DFT results

Q: What does HSE03 give for the Mg_{Ga} defect in a sheet of ordered In0.5Ga0.5S0.5Se0.5 (1 in 9)?
A: The calculated widest gap near the Fermi level is 1.068 eV, the calculated gap between filled and empty levels is 1.068 eV, the net spin moment of the cell is 1 μB and the largest spin moment on one atom is 0.171 μB.

Q: What does optB88-vdW give for the Pb_{Sn} defect in Cu2CdSnS2Se2 [C2, No. 5] (1 in 4)?
A: The calculated widest gap near the Fermi level is 0.521 eV and the calculated gap between filled and empty levels is 0.000 eV.

Task: estimate the r²SCAN result for the Va_{Y}⁰ defect in Y2CrMnO6 [P21/c, No. 14] (40-atom cell) (remark: not the ground state).
Answer: calculated widest gap near the Fermi level 0.518 eV and calculated gap between filled and empty levels 0.000 eV

Task: estimate the HSE06 result for the H_{i}⁰ defect in RaHN [I4mm, No. 107] (24-atom cell) (remark: doubtful).
Answer: calculated widest gap near the Fermi level 0.810 eV

Q: What does HSE12 give for the Se_{i}⁰ defect in KBiSSe [R3m, No. 160] (28-atom cell)?
A: The calculated widest gap near the Fermi level is 1.801 eV and the calculated gap between filled and empty levels is 1.801 eV.

Q: What does HSE06 give for the Hg_{Ag} defect in AgNO3 [R-3c, No. 167] (1 in 6) (remark: doubtful)?
A: The calculated widest gap near the Fermi level is 1.055 eV.

Task: estimate the PBEsol+U result for ordered ZnGe0.5Si0.5P2 [I-4, No. 82].
Answer: calculated widest gap near the Fermi level 1.133 eV and calculated gap between filled and empty levels 1.133 eV

Task: estimate the r2SCAN+D3(BJ) result for the Se_{Cl} defect in Fr2SiCl6 [Fm-3m, No. 225] (1 in 24).
Answer: calculated widest gap near the Fermi level 2.349 eV

Q: What does HSE06 give for Bi substituting for S (site 4 of 4) in Ag2ZnSiS4 [Pc] (1 in 16)?
A: The calculated widest gap near the Fermi level is 1.105 eV, the calculated gap between filled and empty levels is 1.105 eV, the net spin moment of the cell is 1 μB and the largest spin moment on one atom is 0.250 μB.
When undoped Ag2ZnSiS4 (Pc) is measured, the optical gap is 3.28 eV.

Task: estimate the N12 result for the As_{Cu}⁰ defect in ordered Cs0.5Rb1.5CuAs [Pm, No. 6] (32-atom cell).
Answer: calculated widest gap near the Fermi level 0.598 eV and calculated gap between filled and empty levels 0.598 eV

Task: estimate the HSE06 result for the Se_{P} defect (site 6 of 6) in InGa2P3 [Pm, No. 6] (1 in 12).
Answer: calculated widest gap near the Fermi level 1.638 eV and calculated gap between filled and empty levels 0.000 eV

Q: What does r²SCAN give for ordered MgSe0.5Te0.5 [P4/mmm, No. 123]?
A: The calculated widest gap near the Fermi level is 1.312 eV and the calculated gap between filled and empty levels is 1.312 eV.

Task: estimate the evGW0@r2SCAN result for BeZnS2 [P-4m2, No. 115].
Answer: calculated widest gap near the Fermi level 4.366 eV and calculated gap between filled and empty levels 4.366 eV

Task: estimate the DD-r2SCANH result for the Va_{Zn}⁰ defect (site 3 of 3) in ordered Mg0.5Zn0.5Se [Cm, No. 8] (24-atom cell).
Answer: calculated widest gap near the Fermi level 2.087 eV, calculated gap between filled and empty levels 0.000 eV, net spin moment of the cell 2 μB and largest spin moment on one atom 0.370 μB

Task: estimate the HSE06 result for Nb substituting for Zn (site 2 of 2) in 4H-ZnS [P63mc] (1 in 16).
Answer: calculated widest gap near the Fermi level 1.330 eV, calculated gap between filled and empty levels 0.062 eV, net spin moment of the cell 3 μB and largest spin moment on one atom 1.671 μB
When undoped ZnS (4H, P63mc) is measured, the band gap is 3.85 eV.

Task: estimate the sX-LDA result for the Bi_{Sb} defect in Sr3BSbO3 [P63/mmc, No. 194] (1 in 6).
Answer: calculated widest gap near the Fermi level 2.450 eV and calculated gap between filled and empty levels 2.450 eV